DFT results

At the r2SCAN+rVV10 level, a reconstructed, initially bare β-Ga2O3(010) surface with 0.7 HF/nm² adsorbed (1.37 nm² surface cell) (remark: a rebuilt layer, which a real surface needn't reach) shows an initial mean Bader charge of surface Ga later bonded to 1 added F of 1.96 e, a ⟨q_Bader⟩ after modification, surface Ga coordinated by 1 added F of 2.01 e, an average backbond length to O before the modification for surface Ga bound to 1 of the added F (intact backbonds only) of 1.934 angstrom and a dbb(Ga–O), mean over intact back bonds, after modification, surface Ga bonded to 1 added F of 1.942 angstrom.